Calculated properties

Compound, Symmetry, System, Method, CBM depth below vacuum [eV], observed
(11-20)-oriented ordered Mg0.75Zn0.25O surface, R-3m, 6.0 Å thick film, HSE06, 2.87, -
beta-GaSe, P63/mmc, "sheet, 3 layers", HSE06@PBE, 3.74, GaSe (phase not stated): electron affinity = 3.35 eV